Computed values

Crystal  Space group  Case  Theory  Remark  Result
AlGa2As3  Cmc21  (010) surface, 3.5 Å film  DFT-PBEsol  -  electron affinity 3.49 eV
BN  Cmc21, No. 36  biaxially strained by +1.6% in the (11-20) plane  DFT-PBEsol  -  lattice constant a 2.534 Å; lattice constant b 4.474 Å; lattice constant c 4.273 Å
Pt2PdSeS5  -  isolated sheet  hybrid DFT (HSE06)  doubtful  ionization potential 6.89 eV
chalcopyrite SnMgAs2  I-42d, No. 122  (110) facet, 4.3-Å-thick slab  DFT (LDA)  -  ionization potential 5.55 eV